1. D022 VPd₃, -2% biaxial strain in the (001) plane: MEAM (force field) softest optical mode frequency at q = 0 (negative if unstable) 155.1 cm^-1
2. gamma-TiCu (P4/nmm): GGA-PBEsol (remark: without LO-TO splitting) highest Γ-point phonon frequency 311 cm^-1
3. ordered Cd₀.₆Zn₀.₄Te (R3m), +3% uniaxial strain along [11-20]: HSE06 average transverse strain -0.915 %
4. BeZnSe₂ (R3̄m): SG4 mean density of states in a window of roughly ±0.2 eV centred on EF 0.218 states/eV per atom, mean Fermi velocity ⟨vF⟩ 4.524 10⁵ m/s
5. RbKCaPbO4 (P2/m): DD-RSH-CAM+SOC calculated band gap Eg 3.62 eV
6. Y₄GaSi₃ (Cm): r²SCAN density ρ 4.751 g/cm^3, average nearest-neighbor distance 2.742 Å, a-axis lattice constant 8.607 Å, unit-cell edge length b 7.785 Å, cell length c 5.735 Å, angle β between the conventional lattice vectors a and c 112.0 deg
7. Hf₃TiRh₄Bi₄ (P4̄3m): GGA-PBEsol average volume per atom 20.9 Å3/atom
8. CuInW₂O₈ (C2/c): HSE06 ΔEf -1.81 eV atom⁻¹
9. MoFe2Al (Fm-3m): GGA-PBEsol (remark: not the ground state) softest optical mode frequency at q = 0 (negative if unstable) 202.7 cm^-1
10. Ti₄TaWAl₆ (C2/m): PET-OMat-S (machine-learned potential) ΔEf -0.32 eV atom⁻¹
11. AuAg₂ (C2/m), -0.75% biaxial strain in the (001) plane: CHGNet 0.3.0 (machine-learned potential) strain energy 0.481 meV per atom, mean in-plane stress (negative in compression) -0.552 GPa
12. Sc5Ga3N8 (Pmmm): OFR2 average volume per atom 10.7 Å3/atom
13. Zr₈ZnCdGa₂ (P422): r²SCAN average volume per atom 20.8 Å3/atom
14. LaBiO₂Se (P2₁/m), +3% uniaxial strain along [001], other dimensions held: GGA-PBEsol (remark: without LO-TO splitting) highest Γ-point phonon frequency 423 cm^-1
15. MgCdZnSe₃ (P3m1): GGA-PBEsol bulk modulus B 53 GPa
16. Pt5S3Se5Te2 (P3m1), at 2 GPa: r²SCAN+D3(BJ) average volume per atom 20.0 Å3/atom
17. Ba₂CrVSO₅ (I4mm): r²SCAN (remark: not the ground state; doubtful) electron effective mass 0.97 m₀
18. La₂MgZnN (P4/mmm): GGA-PBEsol elastic modulus C33 109.0 GPa, elastic modulus C44 48.01 GPa, highest Γ-point phonon frequency of the simulation cell 530.5 cm^-1, Poisson's ratio (Voigt–Reuss–Hill average) 0.251, longitudinal acoustic velocity (polycrystalline average) 4.721 km s⁻¹, transverse sound velocity vt of the polycrystalline aggregate 2.723 km s⁻¹
19. BaMg₂S₃ (Immm): r²SCAN direction-averaged hole mass mh (harmonic mean) 0.541 m₀
20. Ga2Al2P3Sb (R3m), +4.5% shear strain between [0001] and [1-100]: HSE06 calculated direct band gap 0.857 eV, strain energy 5.942 meV per atom, shear stress τ 1.903 GPa
21. In₃Ga₂B₂As₇ (R3m): GFN1-xTB (tight binding) average volume per atom 21.8 Å3/atom
22. ZrTe (P4/nmm), -2.4% biaxial strain in the (001) plane: rVV10 mean in-plane stress (negative in compression) -4.829 GPa
23. HgCu₄ (I4/m), +1% uniaxial strain along [110]: r²SCAN cell length c 3.670 Å, density ρ 11.32 g/cm^3, average nearest-neighbor distance 2.567 Å, shortest center-to-vertex distance in the Cu coordination polyhedron 2.538 Å, distance from copper to the furthest atom in its first coordination sphere 2.806 Å, average transverse strain -0.394 %
24. NiRhAl2 (P3m1), on the lattice of NiCuAl2: r²SCAN phonon resistivity ρph perpendicular to c at room temperature 10.27 μΩ-cm, ρc (phonon-limited, 300 K) 22.59 μΩ-cm, dimensionless electron–phonon coupling λel-ph 0.309, electronic MFP λe (T = 300 K) 8.142 nm
25. AgHg2Cu3 (P-3m1): GGA-PBEsol mean density of states in a window of roughly ±0.2 eV centred on EF 0.286 states/eV per atom, GH 26.95 GPa, modulus of elasticity (Hill average) 75.51 GPa, elastic modulus C11 189.8 GPa, elastic modulus C12 96.91 GPa, elastic modulus C13 90.12 GPa
26. GeHfO4 (P21/c): PET-OMAD-S+D3(BJ) (machine-learned potential) softest optical mode frequency at q = 0 (negative if unstable) 58.17 cm^-1, isotropic average of the lattice thermal conductivity tensor at room temperature 6.562 W/(m K), lattice thermal conductivity (κxx + κyy + κzz)/3 at room temperature with one isotope per element 6.616 W/(m K)
27. Ga₇P₂Sb₅ (R3m): GGA-PBEsol bulk modulus B 58 GPa
28. PdCuZnAl (F4̄3m): HSE06 average volume per atom 13.7 Å3/atom
29. Ag₂ZnSnS₄ (I4̄2m), -0.5% biaxial strain in the (110) plane: r²SCAN strain energy 0.376 meV per atom, mean in-plane stress (negative in compression) -0.528 GPa
30. NaZnSeH (R3̄m), +0.75% biaxial strain in the (11-20) plane: PET-OMAD-S (machine-learned potential) average volume per atom 18.3 Å3/atom
31. ZnSnP₂ (P4̄m2), +1.6% biaxial strain in the (001) plane: PET-MAD-S 1.6 (machine-learned potential) strain energy 3.557 meV per atom, mean in-plane stress (negative in compression) 1.553 GPa
32. LuTiNO₂ (I2₁2₁2₁), on the lattice of LaTiNO2: r²SCAN average nearest-neighbor distance 2.087 Å, ⟨dNN⟩ (Lu site, 5-fold coordination) 2.328 Å